| Formula | Space group | Functional | Density [g/cm³] | Energy above competing phases [meV/atom] | Cohesive energy [eV/atom] | States at Fermi level [per eV per atom] |
|---|---|---|---|---|---|---|
| KCu4As2 | R-3m | DFT-r2SCAN | 5.90 | -15 | 3.39 | 0.28 |